Compound  Space group  System  Functional  Remark  Result
amorphous HfO₂ surface with an OH density of 6.7 nm⁻²  -  reaction O-H* + Hf(NMe2)4 → O-Hf(NMe2)3* + HNMe2 (Hf(NMe2)4 = tetrakis(dimethylamido)hafnium) at a full inhibitor layer of chlorotrimethylsilane (bound by SiMe3Cl + H* → SiC3H9* + HCl; 2.5 per nm²), less one molecule per cell,, 1.19 nm² supercell, gas pressure 10 Pa  transition-state theory on optB88-vdW//r²SCAN+rVV10  not checked against measurements; from a constrained structure, not a true saddle; one patch of a glass that a learned potential made; with estimated vibrations  Arrhenius E_a of the reaction from the adsorbed state at 250 °C 0.26 eV; base-10 logarithm of the unimolecular rate constant from the adsorbed state in s⁻¹ at 250 °C 7.4; base-10 logarithm of the reverse rate coefficient in s⁻¹ at 250 °C 10.5; base-10 logarithm of the reactive sticking coefficient, 250 °C -0.1
an interstitial H2 molecule in amorphous InGaZnO4 (cooled at 270 K/ps)  -  mean over sites beside voids  HSE06 + transition-state theory with r²SCAN prefactors  a learned potential made the glass; not checked against measurements  log10 of the hop frequency (s⁻¹) of H₂ over its lowest migration barrier at 100 °C, q = 0 2.9; log10 of the hop frequency (s⁻¹) of H₂ over its lowest migration barrier at 250 °C, q = 0 5.6; log10 of the hop frequency (s⁻¹) of H₂ over its lowest migration barrier at 400 °C, q = 0 7.1
α-cristobalite SiO2(101) with 4.9 F per nm²  -  etch step (*O)3SiF + CF4(g) → (*O)2SiF2 + *OCF3 (CF4 breaking the Si-O back bond), 1.63 nm² cell  transition-state theory on r²SCAN+rVV10  this method missed its lab check on barriers  log10 of the rate of passage through the TS in s⁻¹ per free site from the gas-phase reactant at 1 Torr and 25 °C -51.4; log10 of the rate of passage through the TS in s⁻¹ per free site from the gas-phase reactant at 1 Torr and 250 °C -28.3; log10 of the rate of passage through the TS in s⁻¹ per free site from the gas-phase reactant at 1 Torr and 600 °C -15.8; log10 of the rate constant in s⁻¹ for passage from the adsorbed state through the TS at 25 °C -44.9; log10 of the rate constant in s⁻¹ for passage from the adsorbed state through the TS at 250 °C -20.6; log10 of the rate constant in s⁻¹ for passage from the adsorbed state through the TS at 600 °C -7.6
initially unpassivated ruthenium (0001) surface with oxygen adsorbed to an areal density of 23.8 atoms/nm²  -  reaction H2O(g) → O(surface) + H2(g), periodic surface cell, 0.76 nm² in area  rev-vdW-DF2//r²SCAN+rVV10  r2SCAN+rVV10 missed its lab check; a rebuilt layer, which a real surface needn't reach; r2SCAN+rVV10's magnetism here may be an artefact  ΔE_r averaged over coverage from 0 to this value 0.68 eV
LiRhAl2  Fm-3m  -  DFT-r2SCAN  not checked against measurements  resistivity–mean free path product, constant-λ approximation 8.37 ×10⁻¹⁶ Ω m²
BNB adsorbed on Mo(110)  -  -  rev-vdW-DF2  -  net Bader charge of the adsorbate -1.20 e; change in work function due to adsorption of one adsorbate per 1.12 nm² 0.13 eV; highest adsorbate normal-mode frequency (harmonic approximation) 1384 cm⁻¹
Ta(110) at a terrace loading of 4.9 Cl/nm²  -  etch step *TaCl3 + *Cl → TaCl4(g) (the Ta is an adatom, and takes Cl from the terrace), periodic surface cell, 1.23 nm² in area  transition-state theory on RPBE//r²SCAN+rVV10  not checked against measurements; a higher saddle may lie on the way; the products lie above the transition state  decimal logarithm of the rate constant for surmounting the barrier (s⁻¹) at T = 25 °C 4.6; decimal logarithm of the rate constant for surmounting the barrier (s⁻¹) at T = 250 °C 8.0; decimal logarithm of the rate constant for surmounting the barrier (s⁻¹) at T = 600 °C 9.8
O sitting interstitially at the (211) twin boundary in MoSi₂ (C11b structure)  -  area per solute atom of 0.85 nm²  DFT-PBEsol  not checked against measurements  lowest segregation energy relative to an interstitial site in bulk MoSi₂ (negative = favored) -1.79 eV
tetragonal (P42/nmc) ZrO2 with Al on 12.5% of the cation sites and compensating vacancies on 3.12% of the O sites, with the dopants filling adjacent cation planes in turn, normal to the polar phase's b axis  -  stress-free, Zr28Al4O62 cell  r²SCAN+rVV10  not checked against measurements  bulk modulus (Voigt–Reuss–Hill average) 211 GPa; G_H 77 GPa